Task: estimate the ωB97X-D3(BJ) result for gaseous SeF3⁻ (singlet, anion of: selenium trifluoride).
Answer: zero point energy (ZPE) 0.141 eV

Q: What does HSE06 hybrid DFT give for Hg on Zr's site in monoclinic ZrO2 [P21/c] (net spin 1 μB at charge -3 and 0 μB at charge -4) (remark: one charge is never the lowest (negative U); it has rearranged away from the named sites; the host also self-traps holes; such barriers missed their lab check, and real ones can be far lower)?
A: The classical thermal barrier for hole capture from the 1D configuration-coordinate model, starting charge state -4 is 2.15 eV and the Marcus barrier for valence-band hole capture by the -4 charge state is 0.93 eV.

Task: estimate the RPBE result for an N DB with two Ga back bonds and one Al back bond near the Si<sub>3</sub>N<sub>4</sub>/Al<sub>0.25</sub>Ga<sub>0.75</sub>N interfaces on the polar faces (0.8 Å into the Al0.25Ga0.75N from interface 2, the N face, (000-1), of Al0.25Ga0.75N against Si3N4, total charge 0, reaction: N• + H2 → N-H + H) (remark: one path at one site in one model; the released atom ends up bonded, not free; not checked against measurements).
Answer: IS energy referenced to the separated reactants, neutral dangling bond and gas-phase H<sub>2</sub> 0.49 eV, energy of the final state with respect to the neutral dangling bond plus free H<sub>2</sub> -0.12 eV and ΔE of reaction, isolated reactants to isolated products -0.03 eV

Task: estimate the r²SCAN+rVV10 result for the reaction La-O + HF → La-F + H-O of one molecule with one La-O bond in LaAlO<sub>3</sub> glass (at one 2.5 Å bond picked as typical, with the attacked La bonded to 6 O, and the leaving O to 1 Al and 3 La at angles of 94°, 98° and 141° to the bond, in the product) (remark: a learned potential made the glass; other bonds change too; the molecule falls apart with no barrier).
Answer: Bader atomic charge Q of the attacked lanthanum centre 2.18 e, Bader effective charge of the departing O atom -1.48 e, atoms-in-molecules (AIM) net charge of the molecule's fluorine -0.82 e and Bader charge on the transferred H atom 0.64 e